Simulation summary

Calculations on the (110) surface of BeAl2SiN4 (space group Pmn2_1) with DFT-r2SCAN yield a surface energy of 2.1 J/m².

Calculations on SrCO3 (space group P6_3/m) with DFT-r2SCAN yield a density of 2.93 g/cm3, an E_compound − E_competing phases of 114 meV per atom and a cohesive energy of 5.94 eV atom⁻¹. Experimentally, SrCO3 (Pnma) has a density of 3.7 g/cm³ (288 to 298 K).

Calculations on PtAu2O5 (space group P2_1/m) with DFT-r2SCAN yield a formation energy from the elements of -0.2 eV atom⁻¹.

With DFT-r2SCAN, we obtain for Hf4Fe4Ge3Si4 (space group I4/mmm) a rigidity modulus of 108 GPa and a Young's modulus E of 261 GPa.

With DFT-r2SCAN, we obtain for Ba8Ta7O24 (space group P3m1) a density of 8.10 g/cm3, an E_compound − E_competing phases of 46 meV per atom, a cohesive energy of 6.81 eV atom⁻¹ and a D(E_F) of 0.12 per eV per atom.

With r2SCAN0, we obtain for Ca7La2TbYO9 (space group Cmmm) (remark: 4f moments left out) a magnetization M of 0.1 μB per atom.

With r2SCAN+rVV10, we obtain for In2BiSe (space group R-3m) (no spin) a density of 7.86 g/cm3, a cohesive energy of 2.88 eV atom⁻¹ and a D(E_F) of 0.369 per eV per atom.

Calculations on Ca3Cu8O11 (space group Pmmn) with r2SCAN+U+rVV10 yield a bulk modulus K of 67 GPa.

With diffusion Monte Carlo on cohesion (with LDA's fixed nodes), we obtain for InGeSbO6 (space group P312) a DMC cohesive energy of 4.74 eV atom⁻¹.

Calculations on Sr3Cu2O4 (space group C2/c) with DFT-r2SCAN yield a magnetization M of 0.0 μB per atom.

Calculations on Na2Mn(SO4)2·2H2O (space group P2_1/c) with r2SCAN+U yield a degree of spin polarisation of a current flowing in the best direction of 0.00 %, a maximum altermagnetic splitting ΔE_max of 0.00 eV, an average altermagnetic spin splitting of 0.000 eV and an energy of the lowest non-altermagnetic order relative to the lowest altermagnetic order of -1.8 meV per magnetic atom.

With r2SCAN+U, we obtain for Mn6SiO8 (space group I-4) a rigidity modulus of 25 GPa and a Young's modulus E of 61 GPa.

With PBEsol+DMFT at 600 K, we obtain for Ba8Sc2Cr4Hf5V2As2O20 (space group P4/mmm) (double counting: following, bands: pbesol, kelvin: 600) a percentage of magnetic-ion-derived states at the poorer edge of the DMFT gap E_g, reported as 0 if E_g is zero or set by a wide band of 0.00 %.

Calculations on Li2MgCdHfO5 (space group C2) with DFT-HSE06 yield a calculated E_g^dir of 4.89 eV and a bandgap calculated with spin–orbit coupling (SOC) of 4.87 eV.

With r2SCAN+U, we obtain for NiSc3O6 (space group R3) a volume per atom of 11 A^3/atom.

With DFT-r2SCAN, we obtain for Ta10Ag10Zn17Ge4 (space group P4/m) a magnetization M of 0.0 μB per atom.

With HSE06+D3, we obtain for Zn3Fe2Al4Te12 (space group I-42m) a formation energy from the elements of -0.4 eV atom⁻¹.

Calculations on FeAlSb (space group P4/mbm) with r2SCAN+rVV10 yield a density of 6.45 g/cm3, an E_compound − E_competing phases of 212 meV per atom, a cohesive energy of 3.80 eV atom⁻¹ and a D(E_F) of 0.37 per eV per atom.

Calculations on Ti4V7Al (space group P-3m1) (u: 4.0, double counting: fixed, bands: pbesol, kelvin: 600) with PBEsol+DMFT at 600 K with U = 4 eV and a fixed double counting, paramagnetic yield a DMFT spectral gap in the paramagnetic state of 0.0 eV, a DMFT mass renormalization of 1.76, a γ_DMFT per f.u. of 104.8 mJ/(mol K²), a largest long-lived local moment along one axis in paramagnetic DMFT of 1.35 Bohr magnetons and a max. local √⟨m_z²⟩ (DMFT) of 2.32 Bohr magnetons.

With DFT-r2SCAN, we obtain for Zr2TiN4 (space group P21/m) a formation energy from the elements of -1.7 eV atom⁻¹.

With DFT-r2SCAN, we obtain for RbLi6Ni2N3 (space group R-3m) a density of 3.32 g/cm3 and a cohesive energy of 3.16 eV atom⁻¹.

With r2SCAN+D4, we obtain for Ag2HgGeTe4 (space group I-4) a density of 6.51 g/cm3 and an E_compound − E_competing phases of -2 meV per atom.

Calculations on CuCr2O4 (space group I41/amd) with r2SCAN+U yield a density of 5.40 g/cm3 and an E_compound − E_competing phases of 15 meV per atom. When it is measured, the density is 5.4 g/cm³ (tetragonal spinel).

With DFT-r2SCAN, we obtain for TiCo7 (space group Fm-3m) a formation energy from the elements of -0.1 eV atom⁻¹.

Calculations on FeScRuO5 (space group C2/m) with r2SCAN+U yield a max. atomic moment of 3.73 Bohr magnetons, a saturation magnetisation μ_0M_s of 0.00 T and a lowest energy among non-FM spin configurations, referenced to FM of -145 meV per magnetic atom.

Calculations on BaNi2Cl6 (space group P-1) with r2SCAN+U yield a formation energy from the elements of -1.6 eV atom⁻¹.

With r2SCAN+U, we obtain for pseudobrookite Fe2TiO5 a rigidity modulus of 73 GPa and a Young's modulus E of 193 GPa.

With r2SCAN+rVV10, we obtain for Cu2Sn3SiN4 (space group Cm) a density of 5.19 g/cm3, an E_compound − E_competing phases of 125 meV per atom, a cohesive energy of 4.47 eV atom⁻¹ and a D(E_F) of 0.20 per eV per atom.

Calculations on YZr4O3N3I4 (space group Pmm2) with r2SCAN+rVV10 yield a rigidity modulus of 30 GPa and a Young's modulus E of 74 GPa.

Calculations on HfP (space group Fm-3m) with r2SCAN+rVV10 yield a formation energy from the elements of -1.4 eV atom⁻¹.

With the learned potential PET-MAD, at its own relaxed structure and not DFT's, we obtain for Ag2RhHfO5 (space group P2_1/m) an equilibrium volume predicted by a machine-learned interatomic potential of 13.09 A^3/atom, a MLIP formation energy (MLIP-relaxed structures) of -1.493 eV atom⁻¹ and a machine-learned force field energy above the hull of competing phases at MLFF-optimised geometries of 143 meV per atom.

Calculations on VSnAs2 (space group Pmmn) with r2SCAN+rVV10 yield a formation energy from the elements of -0.3 eV atom⁻¹.